r2SCAN+rVV10 predicts that Ba2HfWO7 (space group Ama2, orthorhombic) has a density ρ of 7.83 g cm⁻³, an energy above the lowest-energy combination of other phases of 26 meV per atom and an E_coh of 6.84 eV atom⁻¹.

r²SCAN gives CaPb3 (space group Pm-3m) a density ρ of 9.26 g cm⁻³, an energy above the lowest-energy combination of other phases of -49 meV per atom, an E_coh of 3.04 eV atom⁻¹ and a density of states at the Fermi level of 0.26 per eV per atom.

r2SCAN+rVV10 predicts that ReAlSi (space group C2, monoclinic) has a density ρ of 9.98 g cm⁻³, an energy above the lowest-energy combination of other phases of 39 meV per atom and an E_coh of 6.00 eV atom⁻¹.

r²SCAN gives Mg2IrPt2Zn (space group P3m1, trigonal) a density ρ of 13.23 g cm⁻³, an energy above the lowest-energy combination of other phases of 43 meV per atom, an E_coh of 4.53 eV atom⁻¹ and a density of states at the Fermi level of 0.207 per eV per atom.

r2SCAN+rVV10 gives Cs3TlBr4 (space group Pmmm, orthorhombic) a density ρ of 5.22 g cm⁻³ and an E_coh of 3.10 eV atom⁻¹.

r2SCAN+rVV10 predicts that ordered YOI0.5Br0.5 (space group R3m, rhombohedral) has a density ρ of 5.22 g cm⁻³, an energy above the lowest-energy combination of other phases of 55 meV per atom and an E_coh of 5.99 eV atom⁻¹.

r²SCAN gives Th2HfGe2 (space group P4/mbm, tetragonal) a density ρ of 10.76 g cm⁻³, an energy above the lowest-energy combination of other phases of 92 meV per atom and an E_coh of 5.88 eV atom⁻¹.

r2SCAN+rVV10 gives CrTe2I (space group Cmcm, orthorhombic) a density ρ of 5.68 g cm⁻³, an energy above the lowest-energy combination of other phases of 13 meV per atom and an E_coh of 2.95 eV atom⁻¹.

r²SCAN gives BaAu2Si2 (space group I4/mmm) a density ρ of 9.14 g cm⁻³, an E_coh of 4.10 eV atom⁻¹ and a density of states at the Fermi level of 0.358 per eV per atom.

r2SCAN+rVV10 predicts that rock-salt magnesium sulfide has a density ρ of 2.68 g cm⁻³, an energy above the lowest-energy combination of other phases of -846 meV per atom and an E_coh of 4.15 eV atom⁻¹. As measured, MgS (Fm-3m) has a density of 2.68 g/cm³ (pycnometry) and a cohesive energy of 185 kcal/mol (six-coordinate structure).

r²SCAN predicts that tetragonal perovskite rubidium calcium fluoride has a density ρ of 3.47 g cm⁻³, an energy above the lowest-energy combination of other phases of -9 meV per atom and an E_coh of 4.82 eV atom⁻¹. Experimentally, RbCaF3 (cubic perovskite, Pm-3m) has a density of 3.429 g/cm³ (298 K, X-ray density).

r2SCAN+rVV10 predicts that Ca2PbSnSe4 (space group Cmmm, orthorhombic) has a density ρ of 5.55 g cm⁻³, an energy above the lowest-energy combination of other phases of 21 meV per atom and an E_coh of 4.16 eV atom⁻¹.

r²SCAN predicts that LaCoGeSi2 (space group I4mm, tetragonal) has a density ρ of 6.26 g cm⁻³, an energy above the lowest-energy combination of other phases of 44 meV per atom, an E_coh of 4.98 eV atom⁻¹ and a density of states at the Fermi level of 0.36 per eV per atom.

optB86b-vdW gives BiGeTe3 (space group R3m, rhombohedral) (spin polarisation off) a density ρ of 7.18 g cm⁻³ and a density of states at the Fermi level of 0.625 per eV per atom.

r²SCAN gives KLiHfTe3 (space group Pnma, orthorhombic) a density ρ of 5.30 g cm⁻³, an energy above the lowest-energy combination of other phases of -7 meV per atom and an E_coh of 3.75 eV atom⁻¹.

r2SCAN+rVV10 gives alpha-bismuth telluride a density ρ of 7.59 g cm⁻³, an energy above the lowest-energy combination of other phases of -64 meV per atom and an E_coh of 2.79 eV atom⁻¹. As measured, it has a density of 7.73 g/cm³ (tetradymite) and a cohesive energy of 2.34 eV per atom (heats of formation).